{"compound": "CH6MnN10", "space_group": "P21/c", "method": "r2SCAN+rVV10", "C46 [GPa]": -1.8}
{"compound": "Nd(NH₂SO₃)₃·2H₂O", "space_group": "P1̄", "method": "r2SCAN+rVV10", "C45 [GPa]": -2.5, "C46 [GPa]": 0.6, "C56 [GPa]": -5.1}
{"compound": "MgPd3Ag", "space_group": "C2/c", "method": "DFT-r2SCAN", "C44 [GPa]": 42.7, "C55 [GPa]": 32.4, "C66 [GPa]": 55.3, "C15 [GPa]": 19.5, "C25 [GPa]": -21.1, "C35 [GPa]": -3.5}
{"compound": "SnNi₅Sb", "space_group": "P4/mmm", "method": "DFT-r2SCAN", "C11 [GPa]": 199, "C12 [GPa]": 131, "C13 [GPa]": 145, "C33 [GPa]": 219, "C44 [GPa]": 72.0, "C66 [GPa]": 79.0}
{"compound": "ScSbS₃", "space_group": "P2₁/m", "method": "r2SCAN+rVV10", "C46 [GPa]": 0.1}
{"compound": "La2YScBi4", "space_group": "P2/m", "method": "r2SCAN+rVV10", "C11 [GPa]": 98.0, "C12 [GPa]": 30.2, "C13 [GPa]": 43.2, "C22 [GPa]": 99.0, "C23 [GPa]": 43.4, "C33 [GPa]": 85.4}
{"compound": "SrMnAs₂O₈", "space_group": "C2/m", "method": "r2SCAN+U", "C46 [GPa]": -18.2}
{"compound": "WPO₅", "space_group": "P2₁2₁2₁", "method": "r2SCAN+U", "C44 [GPa]": 43.0, "C55 [GPa]": 55.6, "C66 [GPa]": 38.4}